{"compound": "clean GaN(10-10) surface", "system": "etch step *GaCl + Cl2(g) → *GaCl-Cl + Cl (on 1 N) (Cl2 splitting its Cl-Cl bond; once the site has reacted with 1 Cl2), lateral cell area of 0.99 nm²", "method": "r2SCAN+rVV10", "remark": "the saddle covers only a later part of the step", "Bader charge of the reacting Ga atom at the transition state [e]": 1.67, "Bader charge of the reacting N atom at the transition state [e]": -1.15}
{"compound": "GaAs(110) clean surface", "system": "reaction MoO2Cl2 → MoO2Cl* + Cl* (dissociative adsorption), 1.35 nm² slab cell", "method": "r2SCAN+rVV10", "Bader charge of the reacting Ga atom at the transition state [e]": 0.89, "Bader charge of the reacting As atom at the transition state [e]": -0.72, "Bader charge of the reacting Mo atom at the transition state [e]": 2.21, "Bader charge of the reacting Cl atom at the transition state [e]": -0.62}
{"compound": "otherwise pristine GaP(001)-2×4 in the mixed-dimer model", "system": "reaction C2H5* → H* + C2H4(g) (β-hydride elimination; the group's β H atom goes to a surface P atom that is bonded to its site) at the two atoms of one dimer (Ga-C2H5 and bare P), 2.36 nm² slab cell", "method": "r2SCAN+rVV10", "Bader charge of the reacting Ga atom at the transition state [e]": 0.61, "Bader charge of the reacting P atom at the transition state [e]": -0.52, "Bader charge of the reacting H atom at the transition state [e]": -0.09}